DFT results

When CdZn6S7 (space group R3m) (+1.8% [11-20]/[0001] shear strain) is calculated with DFT-PBEsol, the calculated lowest direct band-gap energy E_dir is 1.563 eV.
When In2Al3P5 (space group I-4m2) (at 1 GPa) is calculated with DFT-HSE06, the V/N is 22.2 Å3/atom.
We ran PET-OMat-S (machine-learned potential) on Cu2ZnGeTe4 (space group I-4) (-0.5% biaxial strain parallel to (110)) (remark: without LO-TO splitting) and found that its top zone-centre optical mode is 205 1/cm.
We ran r²SCAN+rVV10 on AgBGeO4 (space group I-4) (remark: doubtful: it includes the strain energy of another functional's geometry) and found that its formation energy from the elements is -1.74 eV per atom.
We ran DFT-PBEsol on Si4C3Ge (space group P-43m) (+3% biaxial strain parallel to (001)) (remark: doubtful) and found that its ab-plane electron-phonon resistivity at 300 K is 44.64 uOhm cm, its c-axis electron-phonon resistivity at 300 K is 50.87 uOhm cm, its λ_e-ph is 0.209 and its electron mean free path (EMFP) at 300 K is 14.16 nm.
We ran DFT-r2SCAN on Mg2Si2P2SbAs (space group P1) (remark: doubtful) and found that its static k value is 11.3.
When Cd3SbClI2 (space group Pm) is calculated with HSE12s, the electron effective mass is 0.20 m_0.
We ran MACE-MPA-0 (machine-learned potential) on rock-salt indium nitride (space group Fm-3m) (+6.75% [110]/[001] shear strain) and found that its lowest optical phonon frequency at Γ (imaginary shown as negative) is 209.8 1/cm.
When In2N (space group R-3m) is calculated with r²SCAN-L, the mean density of states in a window of roughly ±0.2 eV centred on E_F is 0.268 states/eV per atom.
When RbCsS (space group P4/nmm) is calculated with DFT-HSE06, the V/N is 40.4 Å3/atom.
We ran DFT-PBEsol on Cs2Be2Br5Cl (space group Cm) and found that its ε_∞ (isotropic average) is 2.940 and its polarization-averaged long-wavelength refractive index is 1.715.
When B3As2Sb (space group Imm2) (-2.4% biaxial strain parallel to (010)) is calculated with DFT-r2SCAN, the unit cell dimension a is 3.410 Å, the unit cell dimension b is 10.57 Å, the cell parameter along the c axis is 4.831 Å, the crystal density is 5.801 g cm⁻³, the average distance from each atom to its closest neighbor is 2.081 Å and the shortest B–neighbor distance in the first coordination shell is 2.060 Å.